amorphous In-Ga oxide (In:Ga = 3:1), In atom (neighbours O at 2.09, 2.10, 2.13, 2.21 and 2.21 Å; nearest metal In at 3.24 Å; 2.32 Å from the defect) at an O vacancy (charge +1; the missing O was bonded to 3 In and 1 Ga; nearest metals Ga at 1.8 Å, In at 2.3 Å, In at 2.4 Å, In at 3.2 Å and In at 3.7 Å) by LAK on r²SCAN geometries (remark: a learned potential made the glass; it may ionize in a larger cell; this form is never the stable one in HSE06) => site-projected s spin magnetisation (PAW sphere) 0.004 electrons, p-projected spin density integrated over the atomic PAW sphere 0.004 electrons, nd↑ − nd↓ in the atom's PAW sphere 0.004 electrons
isolated slab with 6 metal-atom layers built from bulk ferroelectric Pca21 ZrO2 in the (001) orientation, polarization along the c axis, (1×2) surface cell, 1 O²⁻ added to the positive side and 1 removed from the negative side per 53 Å² by HSE06 on r²SCAN+rVV10 geometries (remark: not checked against measurements; the k-mesh can miss a band edge) => electron affinity E_vac − EC (bulk EC, surface with positive bound polarization charge) 2.66 eV, electron affinity (EA) based on the bulk conduction band edge, on the face with negative polarisation charge 3.24 eV